First-principles data

- NaSnSbTe3 [P3m1, No. 156], Sb-121 Moessbauer spectrometry: r2SCAN+rVV10 isomer shift against InSb (Sb) -6.85 mm/s, quadrupole coupling (Sb) -0.42 mm/s, field gradient Vzz (Sb) 0.96 ×10²¹ V/m², field gradient's asymmetry (Sb) 0.00
- ScPd6Sb2 [C2/m, No. 12], Sb-121 Moessbauer spectrometry: DFT (r2SCAN) isomer shift against InSb (Sb) 1.63 mm/s, quadrupole coupling (Sb) 2.52 mm/s, field gradient Vzz (Sb) 5.76 ×10²¹ V/m², field gradient's asymmetry (Sb) 1
- Ba4BiSbO8 [Cmmm, No. 65], Sb-121 Moessbauer spectrometry: DFT (r2SCAN) isomer shift against InSb (Sb) 7.33 mm/s, quadrupole coupling (Sb) -0.26 mm/s, field gradient Vzz (Sb) 0.59 ×10²¹ V/m², field gradient's asymmetry (Sb) 0.90
- Pd3In2Sb [Cmcm], 121Sb Mössbauer spectrum: DFT (r2SCAN) isomer shift against InSb (Sb) 0.30 mm/s, quadrupole coupling (Sb) 1.85 mm/s, field gradient Vzz (Sb) -4.21 ×10²¹ V/m², field gradient's asymmetry (Sb) 0.51
- BaOs4Sb12 skutterudite, Sb-121 Moessbauer spectrometry: DFT (r2SCAN) isomer shift against InSb (Sb) -0.01 mm/s, quadrupole coupling (Sb) 8.66 mm/s, field gradient Vzz (Sb) -19.7 ×10²¹ V/m², field gradient's asymmetry (Sb) 0.48
- Ba8BiSb3I4 [R-3m, No. 166], Sb-121 Moessbauer spectrometry: r2SCAN+rVV10 isomer shift against InSb (Sb) 1.16 mm/s, quadrupole coupling (Sb) -2.14 mm/s, field gradient Vzz (Sb) 4.88 ×10²¹ V/m², field gradient's asymmetry (Sb) 0.07
- Ga2GeSb [I-42d], 121Sb Mössbauer spectrum: r2SCAN+rVV10 isomer shift against InSb (Sb) 0.02 mm/s, quadrupole coupling (Sb) -0.06 mm/s, field gradient Vzz (Sb) 0.142 ×10²¹ V/m², field gradient's asymmetry (Sb) 0.00
- SrPt2Sb2 [C2/m], 121Sb Mössbauer spectrum: DFT (r2SCAN) isomer shift against InSb (Sb) 0.33 mm/s, quadrupole coupling (Sb) -7.67 mm/s, field gradient Vzz (Sb) 17.5 ×10²¹ V/m², field gradient's asymmetry (Sb) 0.21
- Rb2ZnSbH [P21/m], 121Sb Mössbauer spectrum: r2SCAN+rVV10 isomer shift against InSb (Sb) 1.06 mm/s, quadrupole coupling (Sb) -5.10 mm/s, field gradient Vzz (Sb) 11.6 ×10²¹ V/m², field gradient's asymmetry (Sb) 0.35
- KLi2SbI6 [R-3], 121Sb Mössbauer spectrum: r2SCAN+rVV10 isomer shift against InSb (Sb) -8.63 mm/s, quadrupole coupling (Sb) 0.18 mm/s, field gradient Vzz (Sb) -0.42 ×10²¹ V/m², field gradient's asymmetry (Sb) 0.00
- Li6BiSb [R-3m, No. 166], Sb-121 Moessbauer spectrometry: DFT (r2SCAN) isomer shift against InSb (Sb) 1.82 mm/s, quadrupole coupling (Sb) 0.30 mm/s, field gradient Vzz (Sb) -0.69 ×10²¹ V/m², field gradient's asymmetry (Sb) 0.00
- Ba2BiSbTe5 [Cmc21, No. 36], Sb-121 Moessbauer spectrometry: r2SCAN+rVV10 isomer shift against InSb (Sb) -6.15 mm/s, quadrupole coupling (Sb) 3.43 mm/s, field gradient Vzz (Sb) 7.82 ×10²¹ V/m², field gradient's asymmetry (Sb) 0.99
- RbSr2SbCl8 [P2/m, No. 10], Sb-121 Moessbauer spectrometry: r2SCAN+rVV10 isomer shift against InSb (Sb) -10.79 mm/s, quadrupole coupling (Sb) -2.64 mm/s, field gradient Vzz (Sb) 6.01 ×10²¹ V/m², field gradient's asymmetry (Sb) 0.14
- Y6PdSb2 [P-62m, No. 189], Sb-121 Moessbauer spectrometry: r2SCAN+rVV10 isomer shift against InSb (Sb) 1.74 mm/s, quadrupole coupling (Sb) 1.41 mm/s, field gradient Vzz (Sb) -3.22 ×10²¹ V/m², field gradient's asymmetry (Sb) 0.00
- K3Ca2SbO6 [C2/m], 121Sb Mössbauer spectrum: DFT (r2SCAN) isomer shift against InSb (Sb) 7.42 mm/s, quadrupole coupling (Sb) -0.85 mm/s, field gradient Vzz (Sb) 1.93 ×10²¹ V/m², field gradient's asymmetry (Sb) 0.10
- Sc4SbTe3 [I4/mmm, No. 139], Sb-121 Moessbauer spectrometry: r2SCAN+rVV10 isomer shift against InSb (Sb) 1.69 mm/s, quadrupole coupling (Sb) 2.01 mm/s, field gradient Vzz (Sb) -4.59 ×10²¹ V/m², field gradient's asymmetry (Sb) 0.00